DFT results

Within PBEsol ΔSCF on r2SCAN+rVV10 geometries, a C atom (in C3H11AlNO3; bonded to 3 H and N; one of 3 alike) of the adsorbed product of the step O-AlH2(NMe3)* + O3 → O-AlH(NMe3)(OOOH)* (earlier: AlH3(NMe3) binds at O-H and loses H as H2) on (101) surface of α-cristobalite SiO2 with a single-silanol density of 4.9 nm⁻² (surface coverage 0.61 nm⁻²) (remark: not checked against measurements; the product may have lower forms) is found to have a core-level C 1s binding-energy shift (relative to C bonded to 3 H and N in gaseous AlH3(NMe3)) of 0.09 eV.
Within PBEsol ΔSCF on r2SCAN+rVV10 geometries, a C atom (bonded to 3 H and F) of intact adsorbed CH3F on hydroxyl-covered monoclinic HfO2(-111) with OH densities of 2.3 nm⁻² (terminal) and 2.3 nm⁻² (bridging) (surface coverage 0.76 nm⁻²) (remark: not checked against measurements; less sure, as electrons probably drifted into a level that the hole pulls down) is found to have a core-level C 1s binding-energy shift (relative to C bonded to 3 H and F in gaseous CH3F) of -1.21 eV.